Computed values

CdSn5Te5S (Cm)
functional: DFT (PBEsol)
remark: doubtful: the cell and its end members may not have kept one structure
ΔE_mix vs. C2/m CdSn₅Te₆ and C2/m CdSn₅S₆: 16.71 meV atom⁻¹